Simulation summary

| crystal | space group | method | formation energy per atom [eV/atom] |
|---|---|---|---|
| Th3Si2Se | Immm, No. 71 | r2SCAN meta-GGA | -1.2 |
| monoclinic Co4Al13 | C2/m, No. 12 | r2SCAN meta-GGA | -0.3 |
| Ga4GeSiAs4 | Imm2 | r²SCAN+rVV10 | -0.3 |
| Tm2GaAs2 | P4/nmm, No. 129 | r2SCAN meta-GGA | -1.3 |